[DFT (PBEsol)] B11 TiAu, substitutional Bi on the Au site, 25% Bi: density of states within about 0.4 eV of the Fermi level = 0.996 states/eV per atom
[DFT (r2SCAN)] InGaAsSb [No. 1], neutral As monovacancy (next to 3 Ga and 1 In), 32-atom cell: largest shift of a host atom = 2.646 Å
[hybrid DFT (HSE06)] Ga3AlN2As2 [No. 6], neutral N monovacancy (next to 2 Al and 2 Ga), 32-atom cell: density of states within about 0.4 eV of the Fermi level = 0.108 states/eV per atom
[DFT (r2SCAN)] Pt4S2Se3Te3 [No. 1], neutral Te-on-Pt antisite (next to 2 S and 4 Te), 24-atom cell, from the pure elements (remark: doubtful: it includes the strain energy of another functional's geometry): formation energy = 2.28 eV
[DFT (LDA)] Ni3InAl2, (110)-oriented film, about 8 Å thick (on the ordered crystal's own axes): calculated band gap = 0.00 eV
[BEEF-vdW] In2BiSbS4 [No. 10] (remark: doubtful: it includes the strain energy of another functional's geometry): energy of mixing from InBiS2 and InSbS2 in the R-3m structure = -0.714 meV/atom
[DFT (r2SCAN)] Nb3CrAl2C2 [P3m1]: volume = 13.7 Å³/atom
[hybrid DFT (HSE06)] MgZnGa2Al2O8 [Imm2], neutral O vacancy (next to 1 Al, 2 Ga and 1 Mg), 28-atom cell, from the pure elements: formation energy = 5.93 eV
[hybrid DFT (HSE06)] RhNiCu2 [R-3m], (11-20) surface, 3.9 Å film: density of states within about 0.2 eV of the Fermi level = 0.254 states/eV per atom, spin polarisation near the Fermi level = 3.23 %, largest spin moment on one atom = 1.096 μB
[hybrid DFT (HSE06)] (11-20)-oriented BaMgAuAg surface [No. 160], 9.5 Å film: work function = 3.10 eV
[HSE12] TaVFe [No. 125]: density of states within about 0.4 eV of the Fermi level = 0.520 states/eV per atom
[MACE-MPA-0 (machine-learned potential)] LaScTiIr2 [No. 119]: formation energy = -0.79 eV/atom